Simulation summary

amorphous oxide with a metal composition of In:Ga:Zn = 3:1:1, In atom (bonded to 5 O; 3.56 Å from the defect) at an O vacancy holding two H (charge 0; as two H on metals; the missing O was bonded to 1 In and 2 Ga; nearest metals Ga at 2.0 Å, Ga at 2.2 Å, In at 2.7 Å, In at 3.4 Å and In at 3.6 Å) by HSE06 on r2SCAN geometries (remark: such values missed their lab check, which had only other elements; a learned potential made the glass; the sign means little, as η is near 1) → quadrupole coupling C_Q of ¹¹⁵In -178 MHz